Calculated properties

Formula	Symmetry	Functional	Result
NiRuAs$_{4}$	P2/m	r2SCAN	modulus of the ruthenium nuclear quadrupole coupling e²Qq/h 149 MHz; highest nuclear quadrupole resonance frequency of ruthenium 41.6 MHz
BiCr4Se8	R-3m	r2SCAN	average Bader volume of Bi 24.0 Å^3; average Bader volume of Cr 10.6 Å^3; average Bader volume of Se 30.5 Å^3